Formula  Symmetry  Method  Result
Sc6As5Se  C2/m, no. 12  r²SCAN  surface energy of the most stable facet and termination 0.70 J/m^2; Φ (lowest-energy face, lowest-energy termination) 3.83 eV
Y3ZnGa2  P-3m1  r²SCAN  surface energy of the most stable facet and termination 1.15 J/m^2
La2SnSb  Cmcm, no. 63  r²SCAN  surface energy of the most stable facet and termination 0.56 J/m^2
W2AlSi3  P4mm, no. 99  r²SCAN  surface energy of the most stable facet and termination 2.09 J/m^2; Φ (lowest-energy face, lowest-energy termination) 4.45 eV
SrCe2Cu4Ge4  Immm  r2SCAN+rVV10  surface energy of the most stable facet and termination 1.12 J/m^2
LaNiC2  Amm2, no. 38  r²SCAN  surface energy of the most stable facet and termination 1.07 J/m^2; Φ (lowest-energy face, lowest-energy termination) 3.24 eV
ZrMnGe  P-62m, no. 189  r²SCAN  surface energy of the most stable facet and termination 1.68 J/m^2; Φ (lowest-energy face, lowest-energy termination) 4.33 eV
LaMnSi  P4/nmm, no. 129  GGA-PBEsol  surface energy of the most stable facet and termination 0.48 J/m^2; Φ (lowest-energy face, lowest-energy termination) 2.43 eV
Ta7V6  R-3m  r²SCAN  surface energy of the most stable facet and termination 2.44 J/m^2; Φ (lowest-energy face, lowest-energy termination) 4.08 eV
Zr5O2  C2/c, no. 15  GGA-PBEsol  surface energy of the most stable facet and termination 1.93 J/m^2
Mn3Fe  Pmmm, no. 47  r²SCAN  surface energy of the most stable facet and termination 1.76 J/m^2; Φ (lowest-energy face, lowest-energy termination) 4.45 eV
ScCoSi  Pnma, no. 62  r²SCAN  surface energy of the most stable facet and termination 1.58 J/m^2; Φ (lowest-energy face, lowest-energy termination) 3.35 eV
LaPtIn  P-62m, no. 189  r2SCAN+rVV10  surface energy of the most stable facet and termination 1.19 J/m^2
CuAsTe  C2/m, no. 12  r2SCAN+rVV10  surface energy of the most stable facet and termination 0.19 J/m^2; Φ (lowest-energy face, lowest-energy termination) 4.20 eV
ScPtGe  Pnma, no. 62  r2SCAN+rVV10  surface energy of the most stable facet and termination 1.59 J/m^2
Ni5SbTe2  I4/mmm  r2SCAN+rVV10  surface energy of the most stable facet and termination 0.26 J/m^2; Φ (lowest-energy face, lowest-energy termination) 4.38 eV
MgTi4N5  Immm, no. 71  r²SCAN  surface energy of the most stable facet and termination 1.35 J/m^2; Φ (lowest-energy face, lowest-energy termination) 2.75 eV
La5Pd5Cu2  C2/m, no. 12  r²SCAN  surface energy of the most stable facet and termination 0.79 J/m^2; Φ (lowest-energy face, lowest-energy termination) 2.55 eV
Y6In2O  Fm-3m, no. 225  r²SCAN  surface energy of the most stable facet and termination 0.85 J/m^2; Φ (lowest-energy face, lowest-energy termination) 3.45 eV
Nb3SeS3  P21/m  r2SCAN+rVV10  surface energy of the most stable facet and termination 0.58 J/m^2; Φ (lowest-energy face, lowest-energy termination) 4.95 eV
Ba8Ta7O24  P3m1, no. 156  r²SCAN  surface energy of the most stable facet and termination 1.00 J/m^2; Φ (lowest-energy face, lowest-energy termination) 3.12 eV
Mg2CrGa3  Cmcm  r²SCAN  surface energy of the most stable facet and termination 0.78 J/m^2; Φ (lowest-energy face, lowest-energy termination) 3.87 eV
ZrMoAl  Amm2  r²SCAN  surface energy of the most stable facet and termination 1.65 J/m^2
AuGe4  Ccce, no. 68  r²SCAN  surface energy of the most stable facet and termination 0.00 J/m^2; Φ (lowest-energy face, lowest-energy termination) 4.53 eV